First-principles data

| Crystal | Symmetry | Case | Method | Remark | Result | measured |
|---|---|---|---|---|---|---|
| cubic boron nitride (BN) | No. 216 | - | PBE0 | - | theoretical band-gap energy 6.54 eV | band gap 6.4 eV (zincblende, 300 K, indirect) |
| hexagonal HgZnS₂ | No. 186 | - | DFT (LDA) | - | bulk modulus B 70 GPa | - |
| orthorhombic Pb₂HfZrO₆ | No. 25 | - | DFT-PBE | - | crystallographic density Dx 8.791 g/cm3; mean nearest-neighbor separation 2.150 angstrom; a 4.155 angstrom; cell length b 8.315 angstrom; unit cell dimension c 4.265 angstrom; Zr-site bond length averaged over the 5 nearest neighbours 2.082 angstrom | - |
| orthorhombic K₂NaGaP₂ | No. 72 | uniaxial [010] strain of -1.5% | revPBE | doubtful | mh* (harmonic average over directions) 2.295 m_0 | - |
| orthorhombic elemental tin (Sn) | No. 59 | - | MS2 | - | theoretical band-gap energy 0.00 eV | Sn (α, Fd-3m): band gap 0.0 eV (0 K) |
| K2MnF4 | I4/mmm | +1% biaxial strain in the (001) plane | DFT (r2SCAN) | - | maximum spin magnetic moment on a single atom 4.168 μB | unstrained K2MnF4 (K2NiF4 type, I4/mmm): ordered moment 4.54 μB (single crystal, for Mn, 4.2 K, neutron scattering) |
| delafossite CuAlO2 | R-3m | +1.6% biaxial strain in the (0001) plane | WC | - | elastic strain energy 5.298 meV atom⁻¹; mean biaxial stress (tension positive) 5.255 GPa | - |
| orthorhombic TiGeO₄ | No. 47 | +2% [100] uniaxial strain, lateral dimensions fixed | hybrid DFT (HSE06) | - | theoretical smallest valence-to-conduction band gap at the same k-point 2.792 eV | - |
| monoclinic Ga₃ScO₆ | No. 8 | -2.4% isotropic strain within the (001) plane | GFN1-xTB (tight binding) | - | cell volume per atom 10.4 Å^3/atom | - |
| hexagonal CdZnS₂ | No. 186 | - | DFT-PBE | - | a 4.013 angstrom; unit cell dimension c 13.25 angstrom; crystallographic density Dx 4.349 g/cm3; mean nearest-neighbor separation 2.411 angstrom | - |
| rock-salt TiN | Fm-3m | +1% uniaxial strain along [001], other dimensions held | GFN1-xTB (tight binding) | - | wavenumber of the lowest-lying optical phonon at the Brillouin zone centre (negative if imaginary) 258.1 cm^-1 | - |
| trigonal Na₃Cl₂I | No. 164 | +0.8% isotropic strain within the (0001) plane | PET-MAD-S 1.6 (machine-learned potential) | without LO-TO splitting | maximum zone-center phonon frequency (no LO-TO splitting) 211 cm^-1 | - |